formula & system & method & remark & ZPE correction to E$_a$,fwd with ordinary hydrogen (protium) [eV] & zero-point correction to the forward migration or reaction barrier for ²H [eV] & ΔE$_{ZPE}$,rev (H) [eV] & ZPE correction to the reverse activation energy (D) [eV] & ΔE$_{ZPE}$ (reaction, H) [eV] & ZPE(final state) − ZPE(initial state), D isotope [eV] \\
\hline
a regular O atom near the interface of amorphous SiO2 on amorphous InGaZnO4 (model 2) & 2.3 Å into the amorphous InGaZnO4 from interface 1, total charge +1, reaction: O-H → H on another O, sought towards the channel's middle & DFT (r2SCAN) & one path at one site in one model; only H's modes are counted; not checked against measurements & -0.137 & -0.097 & -0.144 & -0.102 & 0.007 & 0.005 \\
an O vacancy near the interface of orthorhombic Hf0.5Zr0.5O2(100) on amorphous SiO2 & 1.8 Å into the amorphous SiO2 from interface 1, total charge +1, reaction: Si-H-Si → Si-Si + H on a nearby anion & DFT (r2SCAN) & one path at one site in one model; only H's modes are counted; not checked against measurements & -0.077 & -0.054 & -0.146 & -0.103 & 0.069 & 0.049 \\
near-interface N dangling bond with two N-Si back bonds in a nitrided-SiO$_2$/Si(110) stack & 0.3 Å into the amorphous SiO2 from interface 2, total charge +1, reaction: among the atoms of N-H + H on an anion, a step that breaks Si-Si, Si-H, Si-H and N-H and forms Si-N, Si-Si and H-H & DFT (r2SCAN) & one path at one site in one model; a more direct path may be much lower; more than one step, with one saddle converged; a lower spin state wasn't relaxed; only H's modes are counted, with one too many at the saddle; not checked against measurements & 0.019 & 0.013 & 0.131 & 0.093 & -0.113 & -0.080 \\
C dangling bond (three Si back bonds) near the interface of SiO$_2$ with the polar faces of 4H-SiC & 0.8 Å into the 4H-SiC from interface 2, the C face, (000-1), of 4H-SiC against SiO2, total charge -1, reaction: C-H + H in a bond of the channel → bare C + H2 & DFT (r2SCAN) & one path at one site in one model; only H's modes are counted; the same calculation in HSE06 missed its lab check & -0.215 & -0.152 & -0.103 & -0.073 & -0.112 & -0.080 \\
a Si dangling bond (backed by three N) near the interface of Si3N4 on the polar faces of Al0.25Ga0.75N & 1.0 Å into the amorphous Si3N4 from interface 2, the N face, (000-1), of Al0.25Ga0.75N against Si3N4, total charge 0, reaction: Si• + HF → Si-F + H & DFT (r2SCAN) & one path at one site in one model; the released atom ends up bonded, not free; the start was held apart, and is no minimum; a doubtful saddle; no saddle lies above both ends; only H's modes are counted; not checked against measurements & 0.000 & 0.000 & -0.063 & -0.045 & 0.063 & 0.045 \\
a Si dangling bond (backed by three Si) near the interface of SiO2 on Si0.75Ge0.25(001) strained to Si & 0.8 Å into the Si0.75Ge0.25 from interface 2, total charge -1, reaction: Si-H → H in one of that atom's back bonds & DFT (r2SCAN) & one path at one site in one model; a carrier stays in the bands, so the reacting atoms have another charge; only H's modes are counted; the same calculation in HSE06 missed its lab check & -0.059 & -0.041 & -0.033 & -0.023 & -0.026 & -0.018 \\
silicon dangling bond back-bonded to three silicon atoms near the interface of Al$_2$O$_3$ with Si(001) & 0.9 Å into the Si from interface 1, the upper (001) face of Si against Al2O3, total charge 0, reaction: Si• + HF → Si-F + H & DFT (r2SCAN) & one path at one site in one model; the start was held apart, and is no minimum; the released atom ends up bonded, not free; more than one step, with one saddle converged; the path dips below its start; only H's modes are counted; not checked against measurements & -0.135 & -0.095 & -0.075 & -0.053 & -0.060 & -0.042 \\
missing O atom near the interface of amorphous Al$_2$O$_3$ with amorphous InGa$_3$Zn$_2$O$_8$ & 0.3 Å into the amorphous InGa3Zn2O8 from interface 1, total charge +1, reaction: H in the O vacancy → the vacancy + H on a nearby anion & DFT (r2SCAN) & one path at one site in one model; only H's modes are counted; not checked against measurements & -0.077 & -0.054 & -0.181 & -0.128 & 0.105 & 0.074 \\
twofold-coordinated N with a dangling bond (bonded to two Si) near Si$_3$N$_4$/GaN interfaces on polar GaN faces & 4.8 Å into the amorphous Si3N4 from interface 2, the N face, (000-1), of GaN against Si3N4, total charge 0, reaction: N• + H2 → N-H + H & DFT (r2SCAN) & one path at one site in one model; only H's modes are counted; not checked against measurements & -0.089 & -0.063 & -0.040 & -0.029 & -0.048 & -0.034 \\
regular Al-O bond near the interface of Al2O3 on As-terminated In0.5Ga0.5As(001) & 1.0 Å into the amorphous Al2O3 from interface 1, the upper As-terminated (001) face of In0.5Ga0.5As against Al2O3, total charge 0, reaction: Al-O + H2O → Al-OH + H-O & DFT (r2SCAN) & one path at one site in one model; the bonds that change differ from those named; the reactants have a lower arrangement; only H's modes are counted; not checked against measurements & -0.122 & -0.087 & -0.120 & -0.085 & -0.003 & -0.002 \\
Si-centred dangling bond with mixed Si₂Ge back-bonding in HfO$_2$/SiO$_2$/Si$_{0.75}$Ge$_{0.25}$(001) strained to Si & 0.4 Å into the Si0.75Ge0.25 from interface 1, the upper (001) face of Si0.75Ge0.25 against SiO2, total charge 0, reaction: Si• + H2 → Si-H + H & DFT (r2SCAN) & one path at one site in one model; the released atom ends up bonded, not free; a higher saddle may be missing; only H's modes are counted; the same calculation in HSE06 missed its lab check & -0.181 & -0.128 & -0.174 & -0.123 & -0.007 & -0.005 \\
missing O atom near the interface of amorphous HfO$_2$ with amorphous InGaZnO$_4$ & 6.3 Å into the amorphous InGaZnO4 from interface 1, total charge +2, reaction: H in the O vacancy + H on a nearby anion → the vacancy + H2 & DFT (r2SCAN) & one path at one site in one model; the end was held apart, and is no minimum; the H2 is bound to the site; a doubtful saddle; no saddle lies above both ends; only H's modes are counted; not checked against measurements & -0.102 & -0.072 & 0.000 & 0.000 & -0.102 & -0.072 \\
regular Si-O bond near the interface of Si4O5N2 on Si(001) & 0.7 Å into the Si from interface 1, total charge 0, reaction: Si-O + H2 → Si-H + H-O & DFT (r2SCAN) & one path at one site in one model; only H's modes are counted; not checked against measurements & -0.012 & -0.008 & -0.121 & -0.085 & 0.109 & 0.077 \\
O vacancy near the interfaces of HfO$_2$ over SiO$_2$ on Si(001) & 0.4 Å into the amorphous SiO2 from interface 3, the second interface of SiO2 with HfO2, total charge +1, reaction: H in the O vacancy → the vacancy + H on a nearby anion & DFT (r2SCAN) & one path at one site in one model; only H's modes are counted; not checked against measurements & -0.086 & -0.061 & -0.153 & -0.108 & 0.067 & 0.047 \\
(Ge)(O)(Si)Si dangling-bond center, with the DB on the central Si, near the SiO$_2$/Si$_{0.5}$Ge$_{0.5}$(001) interface (Si$_{0.5}$Ge$_{0.5}$ coherently strained to Si) & 0.7 Å into the Si0.5Ge0.5 from interface 2, total charge +1, reaction: among the atoms of Si-H + H in a bond of the channel, a step that breaks Si-H and Si-H and forms Si-Si and H-H & DFT (r2SCAN) & one path at one site in one model; a more direct path may be much lower; only H's modes are counted; the same calculation in HSE06 missed its lab check & -0.142 & -0.101 & -0.126 & -0.089 & -0.017 & -0.012 \\
near-interface regular oxygen atom, a-HfO$_2$ on a-In$_3$GaZn$_2$O$_8$ & 0.5 Å into the amorphous In3GaZn2O8 from interface 1, total charge +1, reaction: O-H → H on another O, sought towards the channel's middle & DFT (r2SCAN) & one path at one site in one model; the reactants have a lower arrangement; only H's modes are counted; not checked against measurements & -0.143 & -0.102 & -0.146 & -0.103 & 0.002 & 0.002 \\
near-interface regular oxygen atom, a-Al$_2$O$_3$ on a-In$_3$GaZn$_2$O$_8$ & 5.2 Å into the amorphous Al2O3 from interface 2, total charge +1, reaction: O-H → H on another O, sought towards the channel's middle & DFT (r2SCAN) & one path at one site in one model; only H's modes are counted; not checked against measurements & -0.138 & -0.097 & -0.135 & -0.095 & -0.003 & -0.002 \\
missing O atom near the interface of amorphous ZrO$_2$ with amorphous SiO$_2$ & 1.5 Å into the amorphous SiO2 from interface 1, total charge +1, reaction: H in the O vacancy → the vacancy + H on a nearby anion & DFT (r2SCAN) & one path at one site in one model; may include a change elsewhere in the stack; only H's modes are counted; not checked against measurements & -0.075 & -0.053 & -0.145 & -0.103 & 0.070 & 0.049 \\
an O vacancy near the interface of monoclinic HfO2(001) on amorphous SiO2 & 6.0 Å into the amorphous SiO2 from interface 1, total charge 0, reaction: Si-Si + a free H atom → Si• + H-Si, or a bridge of H & DFT (r2SCAN) & one path at one site in one model; only H's modes are counted; not checked against measurements & 0.010 & 0.007 & -0.194 & -0.137 & 0.204 & 0.144 \\
missing O atom near the interface of amorphous HfO$_2$ with amorphous Al$_2$O$_3$ & 1.9 Å into the amorphous HfO2 from interface 1, total charge +2, reaction: H in the O vacancy + H on a nearby anion → the vacancy + H2 & DFT (r2SCAN) & one path at one site in one model; the reactants have a lower arrangement; only H's modes are counted; not checked against measurements & -0.125 & -0.089 & -0.049 & -0.035 & -0.076 & -0.054 \\
unsaturated bond on a Ga atom bonded to three N atoms, close to the interface of SiO$_2$ on the polar faces of GaN & 0.7 Å into the GaN from interface 1, the Ga face, (0001), of GaN against SiO2, total charge 0, reaction: Ga-H + H2O → Ga-OH + H2 & DFT (r2SCAN) & one path at one site in one model; an end point may not be fully relaxed; more than one step, with one saddle converged; the path dips below its end; only H's modes are counted, with one too many at the saddle; not checked against measurements & -0.018 & -0.013 & 0.064 & 0.046 & -0.082 & -0.058 \\
missing O atom near the interface of amorphous Al$_2$O$_3$ with amorphous InGaZn$_4$O$_7$ & 0.2 Å into the amorphous Al2O3 from interface 1, total charge +2, reaction: H in the O vacancy + H on a nearby anion → the vacancy + H2 & DFT (r2SCAN) & one path at one site in one model; only H's modes are counted, with one too many at the saddle; not checked against measurements & -0.110 & -0.078 & 0.004 & 0.003 & -0.114 & -0.080 \\
vacant N site near the interface between a monolayer of WSe$_2$ and its h-BN overlayer & 1.9 Å into the h-BN from interface 1, total charge +1, reaction: the N vacancy + H2 → 2 H on its cations & r²SCAN+rVV10 & one path at one site in one model; an end point may not be fully relaxed; may include a change elsewhere in the stack; only H's modes are counted; not checked against measurements & 0.042 & 0.030 & -0.064 & -0.046 & 0.107 & 0.075 \\
O vacancy close to the Al$_{0.25}$Ga$_{0.75}$N(0001)/Al$_2$O$_3$ interface & 4.8 Å into the amorphous Al2O3 from interface 1, the Ga face, (0001), of Al0.25Ga0.75N against Al2O3, total charge +1, reaction: H in the O vacancy → the vacancy + H on a nearby anion & DFT (r2SCAN) & one path at one site in one model; only H's modes are counted; not checked against measurements & -0.071 & -0.050 & -0.161 & -0.114 & 0.091 & 0.064 \\